DFT results

At the DFT-PBEsol level, trigonal Mg3Sb2 (remark: doubtful: the gap is so narrow that the bands may be crossed or inverted) shows a theoretical direct gap Eg,dir of 1.133 eV.
According to DFT-r2SCAN, MgCd2ZnO4 (R3m) has a volumetric mass density of 5.603 g cm⁻³, a mean nearest-neighbor separation of 2.021 angstrom, a lattice parameter a of 3.373 angstrom, a unit cell dimension c of 34.16 angstrom and a mean distance d_avg of the 4 nearest atoms from the O site of 2.095 angstrom.
At the DFT-PBE level, orthorhombic TaNbCN (Pmm2, orthorhombic) shows a largest N–ligand distance in the first coordination shell of 2.270 angstrom.
At the DFT-PBE level, monoclinic Ga2AlAs3 (Cm, monoclinic) (uniaxially strained by -0.5% along [100]) shows a CBM effective mass of 0.04 m0.
According to DFT (LDA), orthorhombic PtNiSi2 (Pmn2_1, orthorhombic) (remark: doubtful: it includes the strain energy of another functional's geometry) has a formation energy per atom of -0.63 eV atom⁻¹.
At the PET-OMat-S (machine-learned potential) level, CoAuIn2 (Cmmm) (+3% biaxial strain in the (100) plane) shows a cell volume per atom of 21.2 Å³ per atom.
According to PET-OMat-S (machine-learned potential), rhombohedral Mg2AsBr (R3m, rhombohedral) has a bulk modulus B of 21 GPa.
At the vdW-DF level, cubic BaSrZr2O6 (Fm-3m, cubic) (under 8 GPa pressure) shows a CBM effective mass of 0.48 m0.
At the DFT-r2SCAN level, PbHgTe2 (R-3m) shows a D(E) averaged from about 0.2 eV below to about 0.2 eV above EF of 0.309 states/eV per atom and a ⟨vF⟩ of 6.139 10⁵ m/s.
According to DFT-PBEsol, orthorhombic MnNiF4 (Cmmm, orthorhombic) (uniaxially strained by -0.8% along [100]) has a total magnetic moment per atom of 0.50 μB per atom.
According to DFT-PBE, hexagonal Ti3Co3Ge2Si (P-6, hexagonal) (+4.5% [11-20]/[1-100] shear strain) has a D(E) averaged from about 0.2 eV below to about 0.2 eV above EF of 0.766 states/eV per atom.
At the DFT-PBE level, TiCrN2 (P3m1) (-0.75% uniaxial strain along [0001]) shows a lattice parameter a of 3.231 angstrom, a unit cell dimension c of 5.072 angstrom, a volumetric mass density of 4.630 g cm⁻³, a mean nearest-neighbor separation of 1.948 angstrom, a min. Ti–1NN distance of 1.975 angstrom and a largest Ti–ligand distance in the first coordination shell of 1.977 angstrom.
At the DFT (LDA) level, FeAlNP (P3m1) (remark: not the ground state) shows a D(E) averaged from about 0.2 eV below to about 0.2 eV above EF of 0.807 states/eV per atom, a ⟨vF⟩ of 2.572 10⁵ m/s, a spin polarisation in the vicinity of the Fermi level of -28.26 % and a highest spin magnetic moment among all atomic sites of 2.853 μB.
According to DFT-PBE, SrTi2HfO6 (R32) (at 3 GPa) has a volume change of -2.042 %.
According to rSCAN, a free-standing 2D crystal of Sc2Se2Te has a theoretical band gap Eg of 1.26 eV.
According to DFT-PBE, Sc3InAlN5 (Imm2) has a largest In–ligand distance in the first coordination shell of 2.317 angstrom.